First-principles data

r2SCAN meta-GGA gives BrLa5Sb3 (P6_3/mcm) a T_c assuming an effective Coulomb repulsion μ* of 0.10 of 0.22 K and a T_c assuming an effective Coulomb repulsion μ* of 0.16 of 0.00 K.
r2SCAN+U gives manganese niobium oxide (MnNbO3) (P-1) (absolute temperature 300 K) a median MFP of heat-carrying phonons of 40 nm, a median phonon group velocity (heat-carrying modes) of 3.3 km/s and a median phonon lifetime (heat-carrying modes) of 10 ps.
r2SCAN meta-GGA gives InLiO6Si2 (C2/c) (absolute temperature 300 K) a κ_L along a of 6.0 W/mK, a b-axis lattice thermal conductivity of 6.5 W/mK and a lattice thermal conductivity along [001] of 11 W/mK.
r2SCAN meta-GGA gives benitoite-type BaO9Si3Sn a u_rms of O along c at 298 K of 0.102 Å and a root-mean-square displacement of oxygen perpendicular to the c axis at 298 K of 0.089 Å.
r2SCAN meta-GGA predicts that Mg2Zn3SeS4 (I-4m2) (at 600 K) has a frequency at 50% cumulative lattice thermal conductivity of 54 1/cm and a frequency at 90% cumulative lattice thermal conductivity of 109 1/cm.
r2SCAN with spin–orbit coupling gives p-type conduction in barium yttrium oxide (Cmcm) a S (600 K, doping 1e+18 cm⁻³) of 826 uV/K, a S (600 K, doping 1e+19 cm⁻³) of 628 uV/K, a S (600 K, doping 1e+20 cm⁻³) of 430 uV/K and a S (600 K, doping 1e+21 cm⁻³) of 233 uV/K.
r2SCAN+U predicts that thallium manganese oxide (Tl2Mn2O7) (Fd-3m) has a minimum manganese–oxygen bond distance d_min of 1.91 Å and a minimum thallium–oxygen bond distance d_min of 2.15 Å.
r2SCAN meta-GGA gives YBiO4 (P21/c) a phonon contribution to the Helmholtz free energy (T = 50 K) of 60 meV/atom, a phonon contribution to the Helmholtz free energy (T = 100 K) of 58 meV/atom, a phonon contribution to the Helmholtz free energy (T = 200 K) of 48 meV/atom, a phonon contribution to the Helmholtz free energy (T = 298 K) of 30 meV/atom, a phonon contribution to the Helmholtz free energy (T = 600 K) of -63 meV/atom and a phonon contribution to the Helmholtz free energy (T = 1000 K) of -242 meV/atom.
r2SCAN+U predicts that ScCrO3 (Pnma) has a magnetization M of 0.0 μB per atom.
r2SCAN+rVV10 gives silver zinc gallium selenide (AgZnGaSe3) (Cm) an rms vibrational amplitude of Ag in the a direction at 298 K of 0.160 Å, a b-axis RMS displacement of Ag at 298 K of 0.203 Å, a u_rms of Ag along c at 298 K of 0.157 Å, an rms vibrational amplitude of Zn in the a direction at 298 K of 0.128 Å, a b-axis RMS displacement of Zn at 298 K of 0.127 Å and a u_rms of Zn along c at 298 K of 0.130 Å.
r2SCAN+U predicts that calcium magnesium vanadium oxide (CaMg6VO8) (P4/mmm) (absolute temperature 600 K) has an intragranular κ_lat along the a axis (grain size 100 nm) of 6.1 W/mK, a b-axis κ_ph within one 100 nm crystallite of 6.1 W/mK and a phonon thermal conductivity in the c direction inside one 100 nm grain of 5.2 W/mK.
r2SCAN meta-GGA gives moganite (silica) (C2/c) (absolute temperature 300 K) a cubic anharmonicity of the forces at classical thermal amplitudes as a percentage of the harmonic term of 13, a 100 × τ_4ph⁻¹/τ_total⁻¹ for heat-carrying modes of 24 and a percentage of lattice thermal conductivity from wave-like tunnelling of 8.